crystal, symmetry, theory, result
C4H14ClErO9, C2/c, r2SCAN+rVV10, elastic modulus c44 13.0 GPa; elastic modulus c55 16.1 GPa; elastic modulus c66 28.4 GPa; elastic modulus c15 -1.2 GPa; elastic modulus c25 9.5 GPa; elastic modulus c35 -8.0 GPa
Cs2Ba2TeO6, C2/m, hybrid DFT (HSE06), "calculated smallest direct band-gap energy Eg,dir 3.67 eV; calculated fundamental gap including spin–orbit effects 3.67 eV; calculated direct gap Eg,dir with spin-orbit coupling included 3.67 eV"